[transition-state theory on RPBE//r²SCAN+rVV10] amorphous Si3N4 with 4.3 NH2 and 4.3 NH per nm², etch step (*N)2SiF2 + HF(g) + H2O(g) → (*N)SiF3 + *NH + H2O(g) (HF breaking the Si-N back bond, with H2O as the proton's relay; once the site has reacted with 1 HF), at the Si that starts bonded to F at 1.59, F at 1.60, N at 1.71 and N at 1.73 Å, whose 1.71 Å bond breaks, 1.16 nm² cell (remark: r2SCAN+rVV10 missed its lab check on barriers; a proton is already shared or passed in the adsorbed state; its edge-sharing tetrahedra may be unusually reactive; one patch of a glass that a learned potential made; one site of one small amorphous model; the surface is metastable, as it has a lower form): decadic logarithm of the barrier-crossing rate constant in s⁻¹ from the adsorbed state at 25 °C = -9.6, decadic logarithm of the barrier-crossing rate constant in s⁻¹ from the adsorbed state at 250 °C = -0.1, decadic logarithm of the barrier-crossing rate constant in s⁻¹ from the adsorbed state at 600 °C = 5.0
[rev-vdW-DF2] bilayer of GaSe-type GaInS2 (S-Ga-In-S from the bottom) on HfSe2 midway between AbC AccA and AbC BaaB stacking, sites lettered from the bottom, anions in capitals, strained to a common lattice (remark: not checked against measurements; sensitive to the choice of valence shells): energy relative to AbC AccA stacking = 19.36 meV per unit cell, interlayer spacing d (between the facing atomic planes) = 3.203 Å
[DFT-r2SCAN] α-quartz GeO2 [P3121], Si on Ge's site next to Y on Ge's site, charge -1 (remark: such values missed their lab check): initial-state O 1s core-level shift ΔEB with respect to the perfect crystal for the atom at 3.4 Å from the defect centre = -2.00 eV, initial-state Ge 2p core-level shift ΔEB with respect to the perfect crystal for the atom at 3.5 Å from the defect centre = -0.50 eV, O 1s binding-energy shift from the defect-free crystal in the initial-state approximation (average of 2 atoms 3.5 Å from the defect center) = -0.35 eV, initial-state Ge 2p core-level shift ΔEB with respect to the perfect crystal for the atom at 3.7 Å from the defect centre = -0.47 eV, initial-state Ge 2p core-level shift ΔEB with respect to the perfect crystal for the atom at 3.8 Å from the defect centre = -1.07 eV, initial-state Ge 2p core-level shift ΔEB with respect to the perfect crystal for the atom at 4.0 Å from the defect centre = -0.49 eV
[ωB97M-V/C-PCM//B3LYP-D4 with no outer waters and a literature proton hydration energy] aqueous half-reaction [As(C6H4O2)(OH)4]⁻ + 2 e⁻ ⇌ [AsO2(C6H4O2)]³⁻ + 2 H2O, ligand, in any protonation state: catecholate (remark: the same calculation in ωB97M-V/SMD missed its lab check): standard reduction potential E° versus the standard hydrogen electrode = -1.15 V
[PBEsol (partly with r²SCAN force constants) + T-matrix and Boltzmann transport] indium gallium zinc oxide [R3m], Ag_Zn defect, ordered model, charge +1, no free-carrier scattering, 1e20 defects/cm³, averaged over directions (remark: the same calculation in r2SCAN missed its lab check on dopants that give free carriers; the defect's scattering is probably a little low; the real, disordered material conducts heat much less well): lattice thermal conductivity at 300 K with a boundary scattering length of 20 nm = 4.63 W m⁻¹ K⁻¹, lattice thermal conductivity at 300 K with a boundary scattering length of 100 nm = 7.52 W m⁻¹ K⁻¹, lattice thermal conductivity at 300 K with a boundary scattering length of 1000 nm = 12.1 W m⁻¹ K⁻¹
[DFT-r2SCAN] a-InGaZnO (In:Ga:Zn = 2:1:1), 99 O atoms, defect-free, quenched sample 8 (remark: such values missed their lab check; a learned potential made the glass): site-averaged absolute value of C_Q for ¹⁷O (all O sites) = 3.18 MHz, average absolute ¹⁷O NQCC (C_Q) across the 31 sites bonded to 3 metal cations = 4.60 MHz, average absolute ¹⁷O NQCC (C_Q) across the 66 sites bonded to 4 metal cations = 2.52 MHz
[rev-vdW-DF2] hydroxylated monoclinic HfO2(-111), with 2.3 terminal OH and 2.3 bridging OH per nm², ordered monolayer of the aminosilane C14H16F17NSi (O-H* + R-SiMe2(NMe2) → O-SiMe2R* + HNMe2, R = 1H,1H,2H,2H-perfluorodecyl), 2.29 molecules per nm², 1 per cell (remark: this kind of calculation missed its lab check): monolayer height, measured from the uncoated surface's highest atom to the molecules' highest atom with H omitted = 10.7 Å
[DFT-r2SCAN] GaAlAs2 (P-4m2) with Mg on 3.12% of the Al sites (3.4×10²⁰ cm⁻³), ordered alloy, periodic array of neutral dopants, at the undoped r2SCAN lattice, site symmetry -42m (remark: not checked against measurements): average first-shell distance around magnesium = 2.538 Å, deviation of the magnesium position from the ideal site = 0.00 Å, average first-nearest-neighbor (1NN) distance at the host site prior to substitution = 2.454 Å
[HSE06 on r²SCAN geometries] amorphous indium gallium oxide with an atomic In:Ga ratio of 1:1, In atom (bonded to 7 O; to 6 O without the defect; 3.84 Å from the defect) at an O vacancy (charge +2; the missing O was bonded to 3 In and 1 Ga; nearest metals In at 2.0 Å, In at 2.1 Å, Ga at 2.3 Å, In at 2.5 Å and Ga at 3.3 Å) (remark: such values missed their lab check, which had only other elements; a learned potential made the glass): ¹¹⁵In quadrupolar coupling constant C_Q = -201 MHz
[ωB97M-V/SMD//B3LYP-D4] aqueous Si-Ge scission with OH⁻ as the etching species (SiH(GeH3)F-GeH3 cluster for SiGe), 3 further explicit waters, etchant at 1 mol/L, associative path (remark: this method missed its lab check; ωB97M-V's barriers for Ge and SiGe are far above those from measured etch rates): Gibbs free energy barrier at 25 °C (largest rise from the reactants or any preceding minimum) = 32.5 kJ/mol, decadic logarithm of the Eyring–Polanyi rate per bond in s⁻¹ at 25 °C with etchant at 1 mol dm⁻³ = 7.1, log_10 of the per-bond second-order Eyring rate constant (M⁻¹ s⁻¹) at 25 °C in the dilute limit = 7.1
[DFT-r2SCAN] a-InGaZnO (In:Ga:Zn = 1:3:6), O atom (bonded to 1 Ga and 3 Zn; 2.96 Å from the defect) at interstitial H (charge +1; as a hydroxyl; nearest metals Ga at 2.5 Å, Zn at 2.6 Å, In at 3.0 Å, Zn at 3.0 Å and Zn at 3.1 Å) (remark: not checked against measurements; a learned potential made the glass; without the cell's charged background, about 0.2 eV higher per unit of positive charge; with the core hole its sign may differ): O 1s binding energy shift in the initial-state approximation, relative to the O mean in the pristine film = 0.92 eV, initial-state O 1s core-level shift (CLS) from the same atom's binding energy in the pristine structure = 0.18 eV
[DFT-HSE06] magnesium oxide, Os_Mg defect, charge +2, spin 1, about D4h symmetry, nucleus: Mg with 6 O at 2.04 to 2.17 Å, 3.04 Å from the atom with the most spin, mean of 8 alike (remark: the isotropic part lacks core polarization): ²⁵Mg isotropic hyperfine coupling constant = -0.98 MHz, anisotropic ²⁵Mg hyperfine coupling constant b (A∥ = a + 2b) = -0.19 MHz
[DFT-HSE06] quartz (silica) [P3221], C_Si–Va_O, net spin 0 μB at charge -2 and 1 μB at charge -3, in a metastable form at charge -2 (remark: it has rearranged away from the named sites; an unsure charge correction; from an extrapolated curve; such values missed their lab check): relaxation energy in charge state -3, from the equilibrium geometry of charge state -2 = 4.04 eV
[DFT-r2SCAN] indium phosphide, Be_In–O_P, charge +2, Cs symmetry, local vibrational mode: the 2nd highest of 8 found about its light atoms: change in harmonic vibrational frequency upon ¹⁸O labeling of the ¹⁶O atom of the defect = -13.2 cm-1
[optB88-vdW//rev-vdW-DF2] *BH2I → *BH2 + *I over Mo(111) (remark: not checked against measurements): ΔE_rxn (species adsorbed separately) = -3.64 eV
[harmonic transition-state theory on RPBE//rev-vdW-DF2] the reaction Ni(CO)4* → Ni(CO)3* + CO* on Ni-terminated δ-Ni2Si(100) (axes b < a < c) precovered with 3.8 CO per nm², 1.05 nm² cell (remark: the layer rearranges into a higher form than its reference, and a lower one may exist; it may split as it lands; only an estimate, as no saddle converged; may be too fast, as any rise to the separated fragments isn't counted): log10 of the rate constant of the forward reaction in s⁻¹ at 200 °C = 11.9, log10 of the rate constant of the forward reaction in s⁻¹ at 300 °C = 12.0, log10 of the rate constant of the forward reaction in s⁻¹ at 400 °C = 12.1
[r²SCAN molecular dynamics] (100) face of TiN with no adsorbed species, one impact of a neutral 25 eV F atom, incident along the normal, on a line that passes 1.08 Å from N at the top and 1.12 Å from Ti 0.2 Å below the top, slab at 0 K, depths below the host's highest atom, negative above it (remark: one trajectory, not a mean): kinetic energy of the substrate at t = 0.5 fs = 0.00 eV, kinetic energy of the substrate at t = 4.3 fs = 0.03 eV, kinetic energy of the substrate at t = 8 fs = 0.21 eV, kinetic energy of the substrate at t = 11.9 fs = 1.13 eV, kinetic energy of the substrate at t = 14.8 fs = 4.57 eV, kinetic energy of the substrate at t = 18.8 fs = 12.88 eV
[DFT-HSE06] wurtzite AlN [P63mc], Ti on Al's site next to Y on Al's site, charge 0, spin 1/2, about Cs symmetry, nucleus: Al with 4 N at 1.84 to 1.91 Å, 3.22 Å from the atom with the most spin, mean of 2 alike (remark: the isotropic part lacks core polarization): smallest-magnitude principal component of A(²⁷Al) = 0.76 MHz, intermediate-magnitude principal value of the ²⁷Al hyperfine tensor = 1.65 MHz, largest-magnitude principal component of A(²⁷Al) = 3.13 MHz
[RPBE ΔSCF on r²SCAN+rVV10 geometries] adsorbate-free Ir(111), F atom (bonded to S; F-S 1.67 Å; one of 2 alike) of intact adsorbed SF4, coverage 0.98 per nm² (remark: not checked against measurements; at best metastable, as a reacted form is lower): ΔEB(F 1s) + Φ(adsorbate-free surface), relative to gaseous SF4 F bonded to S at 1.66 Å = -2.63 eV
[r²SCAN+rVV10//rev-vdW-DF2] reaction MoF5(g) + 17/4 SiH4(g) → MoSi2(s) + 1/4 SiF4(g) + 2 SiF2(g) + 17/2 H2(g) (remark: this method missed its lab check, putting depositions too far uphill): E_elec(products) − E_elec(reactants) = -4.09 eV, ΔrG at 200 °C, pi = 1 bar for every gas = -7.24 eV, ΔrG at 300 °C, pi = 1 bar for every gas = -7.83 eV, ΔrG at 400 °C, pi = 1 bar for every gas = -8.44 eV
[DFT-PBEsol] nickel substituted for silicon at the coherent interface between C54-phase TiSi2(001) and oxygen-terminated alpha-quartz SiO2(0001), one solute atom per 0.59 nm², matched at 1:1 surface cells, rotated by 0.1°, SiO2 strained by -2.9% and -3.4%, with a the shortest axis and c the longest (remark: the same calculation in r2SCAN missed its lab check; an idealized interface, with no sites tried inside the SiO2; the conductor would break within itself first; the fracture surfaces are metastable; the bare oxygen-rich face may have a lower form): solute-induced change in the work of separation per solute atom in the Rice-Wang model, solute on the TiSi2 side after fracture (negative = embrittling) = 0.04 eV
[HSE06 on r²SCAN+rVV10 geometries] wurtzite-type GaN with lithium substituted on 8.33% and phosphorus on 8.33% of the cation sites, stress-free, one quasi-random Ga40Li4P4N48 cell (remark: this method missed its lab check): theoretical energy gap (counting any defect levels) = 2.1 eV
[optB86b-vdW on r²SCAN geometries] IrSi [Pnma], W migration by the vacancy mechanism, on Ir's site, paired with a vacancy of Ir, axes b < a < c: local magnetic moment on W in the transition state = 0 μ_B
[r²SCAN on HSE06 geometries] diamond cubic Si [Fd-3m], Se on Si's site next to Zn on Si's site, charge +1, spin 1/2, about Cs symmetry, nucleus: Zn with 3 Si at 2.33 to 2.40 Å and 1 Se at 2.62 Å, part of the defect, 2.4 Å from the atom with the most spin (remark: probably depends on the cell's size; the isotropic part lacks core polarization): isotropic part of the zinc-67 hyperfine coupling = -13.1 MHz, ⁶⁷Zn dipolar hyperfine coupling T (A∥ = a_iso + 2T) = 8.14 MHz